When the complex formed by substitutional C and the vacancy in diamond-cubic Ge (at the measured lattice, charge -1, spin 1/2, about Cs symmetry, nucleus: Ge with 4 Ge at 2.44 to 2.48 Å, 3.55 Å from the atom with the most spin) is calculated with PBEsol on HSE06 geometries (remark: sensitive to the k-mesh; the isotropic part lacks core polarization), the isotropic ⁷³Ge hyperfine coupling a is -9.12 MHz and the axial ⁷³Ge hyperfine coupling b (A∥ = a + 2b) is -1.98 MHz.